| Compound | Symmetry | Theory | Bandgap calculated with the HSE06 hybrid functional [eV] |
|---|---|---|---|
| NeFeF3 | Pm-3m, no. 221 | HSE06 | 5.55 |
| Ba4Co3O9 | Cm, no. 8 | HSE06 | 2.71 |
| LiFeO2 | C2/c | HSE06 | 3.29 |
| FeAlF6 | R-3 | HSE06 | 5.62 |